First-principles data

| Crystal | Space group | System | Theory | DOS near E$_F$ (about ±0.2 eV) [states/eV per atom] |
|---|---|---|---|---|
| Hf1 Te6 Ti1 Zr1 | Cm | ultrathin sheet, 2-layer stack | r²SCAN+D3(BJ) | 0.276 |